Simulation summary

AgSnTeSe [R-3m] | r²SCAN+rVV10 | L* 70 | color coordinate a* -6 | CIELAB b* 3 | CIELAB chroma C* 7
BiSn₃Se₆ [P2₁/m] | r²SCAN+rVV10 | 6s-projected local density of states at the Fermi level per eV per bismuth atom 0.027 | 6p-projected local density of states at the Fermi level per eV per bismuth atom 0.071 | 5s-projected local density of states at the Fermi level per eV per tin atom 0.20 | 5p-projected local density of states at the Fermi level per eV per tin atom 0.063 | 4p-projected local density of states at the Fermi level per eV per selenium atom 0.21
YU₂N₂S₃ [I4/mmm] | r²SCAN | first-neighbor distance r(U–N) 2.26 Å | first-neighbor distance r(Y–S) 2.69 Å
VCo3 [P63/mmc] | r²SCAN | formation enthalpy -0.04 eV atom⁻¹
RbPuGe₂Br₈ [P-1] | HSE06 | computed electronic band gap 2.92 eV
wurtzite LaN | r²SCAN | formation enthalpy -1.50 eV atom⁻¹; vs measured: LaN (NaCl type, Fm-3m): formation enthalpy -72 kcal/mol
Zr4RhZn3 [P4/mmm] | r²SCAN | spectral position of the reflectivity minimum 390 nm | R at the reflectance dip 43 %
K₂Mg₃H₈ [C2/m] | r²SCAN | density-of-states mass of conduction electrons 0.62 m_0 | electron effective density of states (Nc) at 300 K 1.2e+19 per cm³ | energy separation to the next conduction band 1.11 eV | valence-band hole effective mass 2.0 m_0 | density of states effective mass of holes 4.8 m_0 | effective valence band density of states (300 K) 2.6e+20 per cm³